{"formula": "OH-terminated amorphous SiO2 (4.1 OH nm⁻²)", "case": "MoO2Cl2 adsorbed on a full inhibitor layer of pinacolborane (bound by HBpin + H* → BC6H12O2* + H2; 2.8 per nm²), simulation cell cross-section 1.45 nm²", "xc": "HSE06-D3(BJ)//r2SCAN+rVV10", "remark": "not checked against measurements; one patch of a glass that a learned potential made; the reference layer relaxed to a lower form; the slab has a lower form", "non-dissociative adsorption energy (negative if bound) [eV]": -0.54}